First-principles data

Within r2SCAN+rVV10, AlN (wurtzite), B content 12.5% and La content 12.5% of cation sites (relaxed lattice parameters and positions (zero stress), one Al36B6La6N48 SQS, no configurational averaging) is found to have a √(C_33^D/ρ) of 8.91 km/s. Within LDA, Zn0.67Mg0.33O (wurtzite), Be content 8.33% of cation sites (relaxed lattice parameters and positions (zero stress), one Zn28Mg16Be4O48 SQS, no configurational averaging) (remark: not checked against measurements) is found to have a √(C_33^D/ρ) of 7.09 km/s. wz-AlN with Ge and compensating vacancies on 12.5% and 4.17% of the cation lattice sites, respectively (relaxed lattice parameters and positions (zero stress), one Al40Ge6N48 SQS, no configurational averaging) was studied in LDA, where its √(C_33^D/ρ) equals 10.03 km/s. GaN (wurtzite), Zn content 8.33% and Ti content 8.33% of cation sites ((0001) film, ε_xx = ε_yy = 0%, single SQS cell (Ga40Zn4Ti4N48)) was studied in PBEsol (remark: not checked against measurements), where its √(C_33^D/ρ) equals 7.64 km/s. AlN (wurtzite), Zn content 16.7% and Zr content 16.7% of cation sites ((0001) film, ε_xx = ε_yy = +3%, single SQS cell (Al32Zn8Zr8N48)) was studied in LDA (remark: not checked against measurements), where its √(C_33^D/ρ) equals 7.89 km/s. GaN (wurtzite), B content 4.17% of cation sites (relaxed lattice parameters and positions (zero stress), one Ga46B2N48 SQS, no configurational averaging) was studied in r2SCAN+rVV10 (remark: not checked against measurements), where its √(C_33^D/ρ) equals 8.29 km/s. AlN (wurtzite), Mg content 4.17% and Ti content 4.17% of cation sites (relaxed lattice parameters and positions (zero stress), one Al44Mg2Ti2N48 SQS, no configurational averaging) was studied in PBEsol, where its √(C_33^D/ρ) equals 10.38 km/s. Within LDA, Al0.83Sc0.17N (wurtzite), La content 8.33% of cation sites (relaxed lattice parameters and positions (zero stress), one Al36Sc8La4N48 SQS, no configurational averaging) is found to have a √(C_33^D/ρ) of 8.57 km/s. wurtzite Al0.75Sc0.25N with Zn on 8.33% of the cation sites and Si on 8.33% of the cation sites (stress-free, one quasi-random Al28Sc12Si4Zn4N48 cell) was studied in HSE06, where its √(C_33^D/ρ) equals 9.04 km/s. Within LDA, AlN (wurtzite), Sc content 12.5% of cation sites (relaxed lattice parameters and positions (zero stress), one Al42Sc6N48 SQS, no configurational averaging) is found to have a √(C_33^D/ρ) of 9.94 km/s. Within PBEsol, AlN (wurtzite), Ca content 8.33% and Si content 8.33% of cation sites ((0001) film, ε_xx = ε_yy = -3%, single SQS cell (Al40Ca4Si4N48)) (remark: not checked against measurements) is found to have a √(C_33^D/ρ) of 10.79 km/s. Within PBEsol, wurtzite AlN with Li on 4.17% of the cation sites and Ta on 4.17% of the cation sites (stress-free, one quasi-random Al44Li2Ta2N48 cell) is found to have a √(C_33^D/ρ) of 9.59 km/s.